| Compound | Space group | Case | Method | Remark | Result |
|---|---|---|---|---|---|
| anatase TiO2 | I41/amd | Fe on Ti's site, net spin 4 μB at charge +2 and 3 μB at charge +1 | DFT (r2SCAN) | the same atoms are lower as another defect; the spin is unsure; the host also self-traps holes; from an extrapolated curve; such barriers missed their lab check, and real ones can be far lower | classical capture barrier from the configuration-coordinate curves (hole capture at charge +1) 0.13 eV; Marcus capture barrier (hole capture at charge +1) 0.15 eV |
| gallium(III) arsenide (GaAs) | - | Ru interstitial defect, total magnetic moment 0 μB for q = +2 and 1 μB for q = +1 | DFT (r2SCAN) | the carrier changes its orbital on the way; from an extrapolated curve; such barriers missed their lab check, and real ones can be far lower | classical capture barrier from the configuration-coordinate curves (electron capture at charge +2) 0.95 eV |
| corundum (aluminium oxide) | - | complex of Al-site C and a vacancy on the O sublattice, total magnetic moment 2 μB for q = -1 and 1 μB for q = -2 | DD-r²SCAN | the same atoms are lower as another defect; it has rearranged away from the named sites; such barriers missed their lab check, and real ones can be far lower | classical capture barrier from the configuration-coordinate curves (electron capture at charge -1) 0.85 eV; Marcus capture barrier (electron capture at charge -1) 0.79 eV; Marcus capture barrier (hole capture at charge -2) 1.97 eV |
| monoclinic zirconium oxide | P2$_1$/c | N interstitial defect, total magnetic moment 0 μB for q = -1 and 1 μB for q = -2 | hybrid DFT (HSE06) | a lower electronic state was found; one charge is never the lowest (negative U); one vibration describes it poorly; the host also self-traps holes; such barriers missed their lab check, and real ones can be far lower | classical capture barrier from the configuration-coordinate curves (hole capture at charge -2) 0.73 eV |
| rutile stannic oxide | P4$_2$/mnm | Sn-site Au, total magnetic moment 1 μB for q = 0 and 2 μB for q = -1 | HISS | the spin is unsure; from an extrapolated curve; such barriers missed their lab check, and real ones can be far lower | classical capture barrier from the configuration-coordinate curves (hole capture at charge -1) 0.97 eV |
| α-quartz SiO2 | P3221 | Zr on Si's site next to interstitial O, net spin 0 μB at charge 0 and 1 μB at charge -1 | HISS | a lower electronic state was found; the carrier changes its orbital on the way; one vibration describes it poorly; from an extrapolated curve; such barriers missed their lab check, and real ones can be far lower | classical capture barrier from the configuration-coordinate curves (electron capture at charge 0) 0.05 eV |
| baddeleyite-type hafnium dioxide | - | complex of Hf-site Ti and a N interstitial defect, total magnetic moment 1 μB for q = +2 and 0 μB for q = +1 | DFT (r2SCAN) | a lower electronic state was found; the host also self-traps holes; from an extrapolated curve; such barriers missed their lab check, and real ones can be far lower | classical capture barrier from the configuration-coordinate curves (hole capture at charge +1) 0.07 eV; Marcus capture barrier (hole capture at charge +1) 0.08 eV |
| cubic indium sesquioxide | - | complex of In-site Ti and a vacancy on the In sublattice, at In sites with 6 O neighbors (average 2.18 Å) and 6 O neighbors (average 2.19 Å), spin moment 1 μB in the +1 charge state and 0 μB in the 0 charge state | DFT (r2SCAN) | one charge is never the lowest (negative U); a lower electronic state was found; the host also self-traps holes; such barriers missed their lab check, and real ones can be far lower | classical capture barrier from the configuration-coordinate curves (hole capture at charge 0) 0.00 eV; Marcus capture barrier (hole capture at charge 0) 0.00 eV |
| silicon (Si) | - | complex of an Al substitutional and a Ga substitutional, total magnetic moment 1 μB for q = -1 and 0 μB for q = -2 | DFT (r2SCAN) | the pair isn't bound at some charges; from an extrapolated curve; such barriers missed their lab check, and real ones can be far lower | classical capture barrier from the configuration-coordinate curves (hole capture at charge -2) 0.78 eV |
| zinc telluride (ZnTe) | - | Zn-site Sn, total magnetic moment 0 μB for q = +2 and 1 μB for q = +1 | DFT (r2SCAN) | from an extrapolated curve; such barriers missed their lab check, and real ones can be far lower | classical capture barrier from the configuration-coordinate curves (electron capture at charge +2) 0.99 eV |
| 4H-silicon carbide | - | complex of Si-site Ge and C-site S, on the C h site and the Si h site, net spin polarization 0 μB in the +2 charge state and 1 μB in the +1 charge state | HISS | the pair isn't bound at some charges; from an extrapolated curve; such barriers missed their lab check, and real ones can be far lower | classical capture barrier from the configuration-coordinate curves (electron capture at charge +2) 0.01 eV; Marcus capture barrier (electron capture at charge +2) 0.00 eV; Marcus capture barrier (hole capture at charge +1) 2.09 eV |
| aluminum nitride (AlN) | - | complex of N-site S and a vacancy on the Al sublattice, μ$_{tot}$(q = 0) = 2 μB, μ$_{tot}$(q = -1) = 1 μB, q = -1 in a metastable atomic configuration | DD-r²SCAN | from an extrapolated curve; such barriers missed their lab check, and real ones can be far lower | classical capture barrier from the configuration-coordinate curves (hole capture at charge -1) 1.06 eV |
| beta-silicon nitride | P6$_3$/m | complex of a vacancy on the N sublattice and a H interstitial defect, on N bonded to 3 Si at 1.73 Å on average, magnetization 0 μB per cell at charge 0 and 1 μB per cell at charge -1, not the lowest-energy form at charge -1 | HISS | one charge is never the lowest (negative U); such barriers missed their lab check, and real ones can be far lower | classical capture barrier from the configuration-coordinate curves (electron capture at charge 0) 0.04 eV; Marcus capture barrier (electron capture at charge 0) 0.03 eV |
| beta-gallia | - | Ga-site Re, on Ga bonded to 6 O at 2.00 Å on average, magnetization 0 μB per cell at charge +4 and 1 μB per cell at charge +3, not the lowest-energy form at charge +4 | HISS | the carrier changes its orbital on the way; the host also self-traps holes; such barriers missed their lab check, and real ones can be far lower | classical capture barrier from the configuration-coordinate curves (hole capture at charge +3) 0.05 eV; Marcus capture barrier (hole capture at charge +3) 0.05 eV |
| tetragonal SrTiO3 | I4/mcm | Ir on Ti's site, net spin 1 μB at charge 0 and 0 μB at charge -1 | DFT (r2SCAN) | the carrier changes its orbital on the way; depends on the cell's size; may include a distortion of the host itself; such barriers missed their lab check, and real ones can be far lower | classical capture barrier from the configuration-coordinate curves (electron capture at charge 0) 0.06 eV; Marcus capture barrier (electron capture at charge 0) 0.06 eV; Marcus capture barrier (hole capture at charge -1) 0.14 eV |
| cubic boron nitride | - | B-site Fe, μ$_{tot}$(q = +1) = 4 μB, μ$_{tot}$(q = 0) = 5 μB, q = +1 in a metastable atomic configuration | DFT (r2SCAN) | a lower electronic state was found; from an extrapolated curve; such barriers missed their lab check, and real ones can be far lower | classical capture barrier from the configuration-coordinate curves (hole capture at charge 0) 0.00 eV |
| cadmium telluride (CdTe) | - | Cd-site Re, μ$_{tot}$(q = +1) = 4 μB, μ$_{tot}$(q = 0) = 5 μB, q = +1 in a metastable atomic configuration | DFT (r2SCAN) | such barriers missed their lab check, and real ones can be far lower | classical capture barrier from the configuration-coordinate curves (electron capture at charge +1) 0.11 eV; Marcus capture barrier (electron capture at charge +1) 0.13 eV; Marcus capture barrier (hole capture at charge 0) 0.07 eV |
| wurtzite ZnO | P63mc | Cr on Zn's site, net spin 2 μB at charge +2 and 3 μB at charge +1 | HISS | from an extrapolated curve; such barriers missed their lab check, and real ones can be far lower | classical capture barrier from the configuration-coordinate curves (electron capture at charge +2) 0.03 eV |
| monoclinic IGZO (InGaZnO$_4$) | P2/m | complex of Zn-site Mg and O-site N, ordered-cation cell, O site, neighbours 2 Ga + 2 Zn, d$_{avg}$ = 2.03 Å, M = 1 μB (q = +2), M = 0 μB (q = +1), metastable at q = +2 | DD-r²SCAN | one charge is never the lowest (negative U); the pair isn't bound at some charges; such barriers missed their lab check, and real ones can be far lower | classical capture barrier from the configuration-coordinate curves (electron capture at charge +2) 0.11 eV; Marcus capture barrier (electron capture at charge +2) 0.12 eV; Marcus capture barrier (hole capture at charge +1) 0.00 eV |
| HfZrO4 | Pc | Mg on Hf's site next to interstitial H, net spin 0 μB at charge +1 and 1 μB at charge 0 | hybrid DFT (HSE06) | one charge is never the lowest (negative U); one vibration describes it poorly; from an extrapolated curve; such barriers missed their lab check, and real ones can be far lower | classical capture barrier from the configuration-coordinate curves (electron capture at charge +1) 0.01 eV; Marcus capture barrier (electron capture at charge +1) 0.00 eV |
| wurtzite GaN | P63mc | Ca on Ga's site next to P on N's site, net spin 0 μB at charge +3 and 1 μB at charge +2, in a metastable form at charge +2 | DFT (r2SCAN) | it has rearranged away from the named sites; one charge is never the lowest (negative U); the same atoms are lower as another defect; one vibration describes it poorly; from an extrapolated curve; such barriers missed their lab check, and real ones can be far lower | classical capture barrier from the configuration-coordinate curves (electron capture at charge +3) 0.02 eV; Marcus capture barrier (electron capture at charge +3) 0.05 eV; Marcus capture barrier (hole capture at charge +2) 0.43 eV |
| hexagonal lanthanum(III) oxide | - | La-site Cr, total magnetic moment 3 μB for q = 0 and 4 μB for q = -1 | HISS | one vibration describes it poorly; from an extrapolated curve; such barriers missed their lab check, and real ones can be far lower | classical capture barrier from the configuration-coordinate curves (electron capture at charge 0) 0.09 eV |
| indium(III) phosphide (InP) | - | P interstitial, total magnetic moment 1 μB for q = 0 and 0 μB for q = -1 | HISS | from an extrapolated curve; such barriers missed their lab check, and real ones can be far lower | classical capture barrier from the configuration-coordinate curves (hole capture at charge -1) 2.36 eV |
| cubic Y2O3 | Ia-3 | Al on Y's site, on the Y site with 6 O neighbours at a mean 2.28 Å, net spin 1 μB at charge +1 and 0 μB at charge 0 | HISS | such barriers missed their lab check, and real ones can be far lower | classical capture barrier from the configuration-coordinate curves (electron capture at charge +1) 2.45 eV; Marcus capture barrier (electron capture at charge +1) 2.39 eV |
| α-beryllia | - | Be-site Li, total magnetic moment 2 μB for q = +1 and 1 μB for q = 0 | DFT (r2SCAN) | one charge would lose its carrier to a band; depends on the cell's size; such barriers missed their lab check, and real ones can be far lower | classical capture barrier from the configuration-coordinate curves (hole capture at charge 0) 0.20 eV |
| quartz-type germanium oxide | - | Ge-site Hf, total magnetic moment 1 μB for q = +1 and 0 μB for q = 0 | HISS | from an extrapolated curve; such barriers missed their lab check, and real ones can be far lower | classical capture barrier from the configuration-coordinate curves (hole capture at charge 0) 0.06 eV; Marcus capture barrier (hole capture at charge 0) 0.07 eV |
| cubic scandium(III) oxide | - | vacancy on the Sc sublattice, Sc site type: 6 × O at mean 2.12 Å, spin polarization 1 μB at q = +2 and 0 μB at q = +1 | hybrid DFT (HSE06) | the same atoms are lower as another defect; the spin is unsure; may be a broken-symmetry spin state; such barriers missed their lab check, and real ones can be far lower | classical capture barrier from the configuration-coordinate curves (hole capture at charge +1) 0.05 eV; Marcus capture barrier (hole capture at charge +1) 0.05 eV |
| zinc-blende ZnSe | F-43m | P on Se's site, net spin 1 μB at charge 0 and 0 μB at charge -1 | hybrid DFT (HSE06) | from an extrapolated curve; such barriers missed their lab check, and real ones can be far lower | classical capture barrier from the configuration-coordinate curves (hole capture at charge -1) 0.01 eV; Marcus capture barrier (hole capture at charge -1) 0.00 eV |